{"formula": "ordered Cd0.6Zn0.4S0.4Te0.6(100) surface", "sg": "Imm2, #44", "case": "8.6 Å film", "xc": "PBEsol", "E_surf [J m⁻²]": 0.30}
{"formula": "Ca3Zn4", "sg": "C2/m", "xc": "r2SCAN+SOC", "density of states within about 0.4 eV of the Fermi energy [states/eV per atom]": 0.642}
{"formula": "CdI2", "sg": "P-3m1, #164", "case": "freestanding sheet, 4 layers", "xc": "rVV10", "VBM depth below vacuum [eV]": 6.35}
{"formula": "Ni7In3(010) surface", "sg": "C2/m, #12", "case": "5.7 Å film", "xc": "BLYP", "work function φ [eV]": 3.98}
{"formula": "ordered GaTe0.125Se0.625S0.25", "sg": "P3m1, #156", "case": "neutral selenium vacancy defect (v_{Se}) (site 1 of 5), 48-atom cell", "xc": "r2SCAN+D3(BJ)", "mean radial shift ⟨Δr⟩ of the defect's first neighbours (negative if inward) [angstrom]": -0.406, "maximum host-atom displacement [angstrom]": 0.407}
{"formula": "Ti4Rh5Al(101) surface", "sg": "P4/mmm, #123", "case": "5.7 Å film", "xc": "HSE06", "remark": "doubtful: it includes the strain energy of another functional's geometry", "E_surf [J m⁻²]": 2.37}
{"formula": "Bi3InTe6", "sg": "Cmc21, #36", "xc": "HSE06", "computed electronic band gap [eV]": 0.65}
{"formula": "CsBH4(001) surface", "sg": "F-43m, #216", "case": "3.6 Å film", "xc": "HSE06", "computed min. direct gap [eV]": 6.269}